[transition-state theory on r2SCAN+rVV10] fluorine-functionalized amorphous SiO2 at a coverage of 4.1 F/nm², reaction SiMe3(NMe2) → SiMe3* + NMe2* (opening one of the surface's Si-O bonds; SiMe3(NMe2) = (dimethylamino)trimethylsilane), surface cell area 1.45 nm², p = 10 Pa (remark: this method missed its lab check on sticking probabilities; an unconfirmed saddle; one patch of a glass that a learned potential made; the slab has a lower form; with estimated vibrations): log10 of the net rate per site in s⁻¹, ignoring competing reactions (150 °C) = -9.1, log10 of the net rate per site in s⁻¹, ignoring competing reactions (250 °C) = -8.0, log10 of the net rate per site in s⁻¹, ignoring competing reactions (350 °C) = -7.2, log10 of the net rate per site in s⁻¹, ignoring competing reactions (450 °C) = -7.1